r2SCAN+rVV10 run on monoclinic HfO2(001) hydroxylated to 7.6 bridged OH groups/nm², surface O atom (bonded to 2 Hf, and to Hf of the adsorbate; 0.2 Å below the adsorbate-free surface's top heavy atom) beside the adsorbed product of the step O-Hf(NEtMe)3* + H2O → O-Hf(NEtMe)2(OH)* + HNEtMe (earlier: Hf(NEtMe)4 binds at O-H and loses NEtMe as HNEtMe), coverage 0.95 per nm² (remark: the product may have lower forms) finished: shortest bond length O-Hf = 2.02 Å, longest bond length O-Hf = 2.10 Å, bond length O-Hf (to the adsorbate) = 2.21 Å